Computed values

HSE06 run on 3C-GaP, substitutional sulfur impurity at the phosphorus site adjacent to the gallium vacancy, charge -1, spin 1/2, about Cs symmetry, nucleus: P with 4 Ga at 2.36 to 2.41 Å, 3.98 Å from the atom with the most spin, mean of 2 alike (remark: the isotropic part lacks core polarization) finished: isotropic ³¹P hyperfine coupling a = 33.8 MHz, axial ³¹P hyperfine coupling b (A∥ = a + 2b) = 14.9 MHz